DFT results

Formula; Symmetry; Method; Result
C14H18O6; P-1, No. 2; r2SCAN+rVV10; bulk modulus B 20 GPa
Cu2TiSb; P4/mmm; r²SCAN; "λ at the reflectance dip 540 nm; reflectivity at the dip wavelength 43 %"